Calculated properties

Compound	System	Theory	Remark	r(B_attacked–C_leaving) [Å]	Distance from the molecule-derived F to the attacked B site [Å]	Distance of the transferred hydrogen atom from the molecule's fluorine atom [Å]	d(C_leaving–H_transferred) [Å]
a-SiBCN containing 8 at.% H (Si28B24N54C8H10 cell)	reaction B-C + HF → B-F + H-C of one molecule with one B-C bond, at one 1.78 Å bond picked as typical, with the attacked B bonded to 3 N and 1 C, and the leaving C to 3 B and 1 Si at angles of 81°, 94° and 122° to the bond, in the product	r²SCAN+rVV10	the glass is a bond-switching model; the molecule splits at another bond first	2.86	1.44	3.40	1.08